First-principles data

compound & space group & method & mean atomic volume [Å³ per atom] \\
\hline
PbPdS & P213 & r2SCAN+rVV10 & 20 \\